DFT results

r²SCAN0, of the electrons alone, at long wavelengths run on K₂Hf₃O₆(O₂) [P2₁/m] finished: linear birefringence = 0.103, RI = 1.748
r²SCAN, of the electrons alone, at long wavelengths run on HfP2O7 [P212121] finished: linear birefringence = 0.005, RI = 1.637
r²SCAN, of the electrons alone, at long wavelengths run on SiC [P6cc] finished: linear birefringence = 0.068, RI = 2.396 [experimental value: SiC (moissanite, P63mc): size of the birefringence = 0.043 (synthetic); SiC (wurtzite, P63mc): refractive index = 2.648 (at 589.5 nm)]
r²SCAN, of the electrons alone, at long wavelengths run on WO3 [P31m] finished: linear birefringence = 0.158, RI = 2.178 [experimental value: WO3 (P21/c): size of the birefringence = 0.42 (single crystal, 298 K, maximum birefringence, modified Chaulnes method), refractive index = 2.3]
HSE06, of the electrons alone, at long wavelengths run on Cu₂Ti₃Nb₂O₁₂ [C2] finished: linear birefringence = 0.105, RI = 2.206
r²SCAN, of the electrons alone, at long wavelengths run on Mg₂AlTaN₄ [Pc] finished: linear birefringence = 0.077, RI = 2.178
r²SCAN, of the electrons alone, at long wavelengths run on ScNb₃O₆ [P6₃22] finished: linear birefringence = 1.024, RI = 3.000
r²SCAN, of the electrons alone, at long wavelengths run on K₂Hf₄Mo₃Si₃O₂₄ [C2] finished: linear birefringence = 0.016, RI = 1.760